Computed values

monoclinic Al1 As4 Ga1 In4 P2 (Cm), -0.75% biaxial strain parallel to (001)
functional: DFT (PBEsol)
lowest q = 0 optical phonon frequency ν_opt (minus sign if imaginary): 40.11 cm^-1

orthorhombic Co1 Mn1 Ni1 Pt1 (Pmmm), +1.5% biaxial strain parallel to (001)
functional: PBEsol+DMFT
largest persistent d-electron local moment in the paramagnet: 3.735 μB
highest instantaneous on-site magnetic moment of the d electrons: 3.867 μB

monoclinic Na2 O5 Sn2 (C2/m)
functional: BEEF-vdW
remark: doubtful: it includes the strain energy of another functional's geometry
enthalpy of formation: -1.54 eV atom⁻¹

La2Se2HF (P-6m2)
functional: DD-RSH-CAM
theoretical energy band gap: 2.96 eV

tetragonal ordered Mg₀.₇₅Cd₀.₂₅Se (P-4m2)
functional: r2SCAN meta-GGA
volume per atom: 26.9 Å3/atom

tetragonal Ag1 Sn3 Sr1 (I4mm)
functional: optB88-vdW
N(E) within ~0.2 eV of EF: 0.308 states/eV per atom

monoclinic Au1 Ca2 Ga3 (Cm)
functional: DFT (PBEsol)
remark: without LO-TO splitting
maximum zone-center phonon frequency (no LO-TO splitting): 213 cm^-1

rhombohedral Bi1 F6 Fr1 (R-3)
functional: SOGGA
volume per atom: 19.7 Å3/atom

monoclinic Pb4 Sn1 Te5 (C2/m)
functional: DFT (PBEsol)
Debye temperature ΘD from the average sound velocity: 193.0 K

cubic BaF2 (Fm-3m), -1.6% biaxial strain in the (110) plane
functional: evGW@r2SCAN
theoretical smallest direct gap: 11.13 eV
experiment: unstrained BaF2 (fluorite, Fm-3m): smallest direct gap 11.0 eV (single crystal, Γ15-Γ1 interband transition, above exciton peak, reflection spectra)

tetragonal Be2 Ge1 P4 Sn1 (I-4), -1% biaxial strain parallel to (001)
functional: DD-RSH-CAM
theoretical smallest direct gap: 1.823 eV

NiPdIn4 (P4/mmm)
functional: MACE-MPA-0 (machine-learned potential)
volume per atom: 21.5 Å3/atom

trigonal C6 Mo1 Si5 (P3m1)
functional: r2SCAN+D3(BJ)
enthalpy of formation: -0.16 eV atom⁻¹

tetragonal Ba1 Ca1 N2 Pt2 (P-4m2)
functional: DFT-LDA
theoretical energy band gap: 0.00 eV

cubic H6 Na1 Os1 Y1 (F-43m), pressurized to 8 GPa
functional: PET-OMat-S (machine-learned potential)
remark: without LO-TO splitting
maximum zone-center phonon frequency (no LO-TO splitting): 1955 cm^-1

Au2ZnSnTe4 (I-42m)
functional: BEEF-vdW
volume per atom: 33.6 Å3/atom